DFT results

gas-phase reaction Ti(SiMe3)(OMe)3 → Ti(OMe)3 + SiMe3 by ωB97M-V//PBE0-D3(BJ) (remark: not checked against measurements) → reaction free energy at 500 K and 1 bar 96 kJ/mol, reaction free energy at 700 K and 1 bar 55 kJ/mol
gas-phase reaction Ru(CO)4(NCMe) → Ru(CO)4 + MeCN, NCMe: acetonitrile by ωB97M-V//PBE0-D3(BJ) (remark: this method missed its lab check) → reaction free energy at 500 K and 1 bar 0.0 kJ/mol